First-principles data

Within HISS, the (112̄0) facet of NiAs-type CoSb (3.8 Å thin film) is found to have a density of states within about 0.4 eV of the Fermi energy of 0.376 states/eV per atom, a spin polarization around the Fermi energy of 48.35 % and a max. atomic spin moment ms of 1.875 Bohr magnetons. Within r2SCAN meta-GGA, F on the N site (FN) in delta′-NbN (substituted fraction x = 1/18) is found to have an a-axis lattice constant of 2.975 Å, a c of 5.629 Å, an average of the 6 shortest interatomic distances from the doping site of 2.320 Å and a change in average atomic volume of 1.184 %. The (010) facet of orthorhombic Sn₂GeSiO₈ (Imm2) (9.7 Å thin film) was studied in HSEsol, where its theoretical Eg (direct) equals 2.745 eV. A neutral vacancy on the Pd sublattice (VPd) (next to 2 Al, 2 Hf and 8 Pd) in tetragonal HfPd₆Al (P4/mmm) (32-atom simulation cell) was studied in r2SCAN meta-GGA, where its average nearest-neighbor outward relaxation at the defect site equals -0.053 Å and its maximum host-atom displacement equals 0.235 Å. Within r2SCAN+rVV10, a neutral vacancy on the Ni sublattice (VNi) (next to 4 Co, 6 Fe and 2 Ni) in monoclinic Fe₄Co₃Ni₃ (Pm) (40-atom simulation cell) (remark: doubtful: the cells may differ in a second way, such as a distortion that only some of them made, so their differences needn't come from the stated change) is found to have a density of states within about 0.4 eV of the Fermi energy of 0.755 states/eV per atom, a spin polarization around the Fermi energy of -66.02 %, a total spin moment ms of the cell of 74.34 Bohr magnetons and a max. atomic spin moment ms of 2.949 Bohr magnetons. Within HSE06 hybrid DFT, neutral antisite In on the Ag sublattice (InAg) (site 3 of 3) in orthorhombic Au₅Ag₃In₆Sn₂ (Pmm2) (32-atom simulation cell) is found to have a density of states within about 0.4 eV of the Fermi energy of 0.268 states/eV per atom. Within PBEsol+DMFT, rhombohedral Zr₃NbSe₈ (R3̄m) is found to have a largest long-lived d-shell local moment in the paramagnetic state of 0.280 Bohr magnetons, a largest unscreened (instantaneous) d-shell local moment of 1.700 Bohr magnetons and an effective mass enhancement of 1.117. tetragonal Y₂Ge₂O₇ was studied in HSE06 hybrid DFT, where its theoretical band-gap energy equals 5.87 eV. Within DFT-LDA, Cu on the Mn site (CuMn) in L21 MnCo₂Al (substituted fraction x = 1/8) (remark: doubtful: it includes the strain energy of another functional's geometry) is found to have an energy of substitution of 0.72 eV. Within r2SCAN meta-GGA, a neutral vacancy on the Pd sublattice (VPd) (site 3 of 5) in tetragonal Pd₁₂AuIn₃ (P4/mmm) (32-atom simulation cell) is found to have an average nearest-neighbor outward relaxation at the defect site of -0.036 Å and a maximum host-atom displacement of 0.064 Å. The (100) facet of orthorhombic TaWO₄ (Pmn2₁) (5.5 Å thin film) was studied in HSE12s+SOC, where its ionisation energy equals 4.49 eV. Within HSE06 hybrid DFT, the (010) surface of SrCa4O5 (C2/m) (5.1 Å film) is found to have a theoretical Eg (direct) of 2.496 eV.